Computed values

Task: estimate the PBEsol result for BaSrPdZn (space group R3m, no. 160).
Answer: lowest optical phonon at the zone centre (negative if imaginary) 57.14 cm⁻¹, resistivity from phonons at 300 K (in the basal plane) 30.24 μΩ cm, resistivity from phonons at 300 K (along c) 31.94 μΩ cm, electron-phonon coupling constant λ 0.214 and electrons' mean free path at 300 K 11.22 nm

Q: What does r2SCAN give for ZrGeSb (space group P4/nmm, no. 129) (uniaxial strain ∥ [001]: +2%, transverse dimensions constant)?
A: The lowest optical phonon at the zone centre (negative if imaginary) is 94.56 cm⁻¹.

Q: What does LDA give for In$_{2}$Al$_{2}$NSb$_{3}$ (space group Amm2, no. 38)?
A: The lowest optical phonon at the zone centre (negative if imaginary) is 13.53 cm⁻¹.

Task: estimate the PET-OMAD-S (machine-learned potential) result for TiRh$_{2}$ (space group Cmmm, no. 65) (+0.5% (001) biaxial strain).
Answer: lowest optical phonon at the zone centre (negative if imaginary) 107.2 cm⁻¹